Computed values

NaSiON [Pca21] | r²SCAN | electron occupation of the 3p subshell per silicon atom: 1.1 | VBM-referenced center of mass of the occupied Si 3p partial DOS: -4.40 eV | electron occupation of the 2p subshell per oxygen atom: 5.2 | VBM-referenced center of mass of the occupied O 2p partial DOS: -2.21 eV | electron occupation of the 2p subshell per nitrogen atom: 4.6 | VBM-referenced center of mass of the occupied N 2p partial DOS: -3.41 eV